r²SCAN gives hafnium carbodiimide (space group Pbcn, no. 60) a root mean square displacement (RMSD) of Hf along the crystallographic a axis at 298 K of 0.068 Å, a root-mean-square displacement of hafnium atoms along b at 298 K of 0.088 Å, an rms displacement of Hf along c at 298 K of 0.086 Å, a root mean square displacement (RMSD) of C along the crystallographic a axis at 298 K of 0.095 Å, a root-mean-square displacement of carbon atoms along b at 298 K of 0.114 Å and an rms displacement of C along c at 298 K of 0.109 Å.

r2SCAN+rVV10 predicts that Ag2CdSiSe3S (space group Cm, no. 8) has an Ag root mean square displacement (1D RMSD) at 298 K of 0.238 Å, a Cd root mean square displacement (1D RMSD) at 298 K of 0.165 Å, a Si root mean square displacement (1D RMSD) at 298 K of 0.114 Å, a Se root mean square displacement (1D RMSD) at 298 K of 0.157 Å and a S root mean square displacement (1D RMSD) at 298 K of 0.146 Å.